Computed values

Cu₅Si₂S₇(111̄) surface (Cc) by learned potential, on a structure that it relaxed and DFT didn't => OH adsorption energy from a machine learning potential (structure relaxed with that potential, not DFT) 0.21 eV
Ni₃CoTe₈(0001) surface (P3̄m1), slab: large by learned potential, on a structure that it relaxed and DFT didn't => OH adsorption energy from a machine learning potential (structure relaxed with that potential, not DFT) 1.04 eV, OOH adsorption energy from a machine learning potential (structure relaxed with that potential, not DFT) 4.59 eV, MLIP adsorption energy difference (OH minus OOH) on an MLIP-relaxed structure without DFT relaxation -3.55 eV
Pd₃Au₆Sn(010) surface (Cmmm) by learned potential, on a structure that it relaxed and DFT didn't => OH adsorption energy from a machine learning potential (structure relaxed with that potential, not DFT) 1.20 eV
Cs2RuIr7Te16 (Pm), (10-1) surface, slab: large by learned potential, on a structure that it relaxed and DFT didn't => OH adsorption energy from a machine learning potential (structure relaxed with that potential, not DFT) 0.19 eV, OOH adsorption energy from a machine learning potential (structure relaxed with that potential, not DFT) 3.55 eV, MLIP adsorption energy difference (OH minus OOH) on an MLIP-relaxed structure without DFT relaxation -3.36 eV
Ni₃Se₄S₂(001) surface (Pnnm), slab: large by learned potential, on a structure that it relaxed and DFT didn't => OH adsorption energy from a machine learning potential (structure relaxed with that potential, not DFT) 0.94 eV
Zn₂RhO₄(101) surface (Imma), slab: large by learned potential, on a structure that it relaxed and DFT didn't => OH adsorption energy from a machine learning potential (structure relaxed with that potential, not DFT) 0.32 eV, OOH adsorption energy from a machine learning potential (structure relaxed with that potential, not DFT) 3.66 eV, MLIP adsorption energy difference (OH minus OOH) on an MLIP-relaxed structure without DFT relaxation -3.35 eV
Ba₈Ni₃Ta₄O₂₄(011̄2) surface (R3̄m), slab: large by learned potential, on a structure that it relaxed and DFT didn't => OH adsorption energy from a machine learning potential (structure relaxed with that potential, not DFT) 0.92 eV